transition-state theory on rev-vdW-DF2//r2SCAN+rVV10 run on Si(001)-(2×1):H at an in-plane strain of +1.5%, reaction SiH4(g) + H* → SiH3* + H2(g) (exchange with a surface group; the molecule's Si atom gives one of its own H atoms to the leaving group, and takes the surface's) at a surface Si atom, surface cell area 2.44 nm² (remark: not checked against measurements) finished: log10 of the rate of crossing the barrier in s⁻¹ (from the gas at 1 Torr, per free site, 400 °C) = -10.3, log10 of the rate of crossing the barrier in s⁻¹ (from the gas at 1 Torr, per free site, 600 °C) = -6.6, log10 of the rate of crossing the barrier in s⁻¹ (from the gas at 1 Torr, per free site, 800 °C) = -4.3, log10 of the rate of crossing the barrier in s⁻¹ (from the gas at 1 Torr, per free site, 1000 °C) = -2.6